DFT results

Calculations on self-trapped holes (a peroxide at charge +2) in amorphous In-Ga oxide (In:Ga = 1:5) with r²SCAN (remark: a learned potential made the glass; not checked against measurements, and a related check on crystals missed) yield a (+2/0) transition level standard deviation over sites at the upper edge of the valence band of 0.16 eV and a σ[ε(+2/0) − E_v] across sites at the VBM of 0.12 eV.